Calculated properties

1. Ca2Cu3Zn (P63/mmc), (10-10) facet, 13.8 Å film: HSE theoretical energy gap 0.00 eV
2. BaSrGe2 (Pmc21): PBEsol+D3(BJ) theoretical energy gap 0.00 eV
3. Hf5TiRh4 (P4/mmm), (101) facet, 9.6 Å film: HSEsol theoretical energy gap 0.00 eV
4. Rb3TcO4 (I-42m): SG4 theoretical energy gap 0.92 eV
5. Ti2ZnAl3 (Cmmm), (100) facet, 3.8 Å film: HSE theoretical energy gap 0.00 eV
6. Co5Si (P4/mmm), (101) facet, 9.9 Å film: rVV10 theoretical energy gap 0.00 eV
7. BaPdSn (P213): HISS theoretical energy gap 0.00 eV
8. Sn2GeSe3 (P3m1): HISS theoretical energy gap 0.46 eV